At the DFT (PBEsol) level, Al-for-Si substitution at the (011) twin interface in MnP-type NiSi (one solute atom per 0.66 nm²) (remark: not checked against measurements) shows an energy change on moving the solute from a substitutional site in bulk NiSi to the most stable segregation site of 0.07 eV.